DFT results

Formula; Space group; Case; Method; Remark; ¹⁷⁷Hf principal hyperfine coupling constant (smallest in magnitude) [MHz]; ¹⁷⁷Hf principal hyperfine coupling constant (middle by magnitude) [MHz]; ¹⁷⁷Hf principal hyperfine coupling constant (largest in magnitude) [MHz]
monoclinic hafnia; P21/c; pair made of a barium substitutional on hafnium and a tantalum substitutional on hafnium (Ba_{Hf}–Ta_{Hf}), charge -2, spin 1/2, about C1 symmetry, nucleus: Hf with 7 O at 2.04 to 2.23 Å, 3.38 Å from the atom with the most spin; HSE06 hybrid DFT; "hardly checked against measurements for such a metal; the isotropic part lacks core polarization"; 19.5; 20.3; 20.9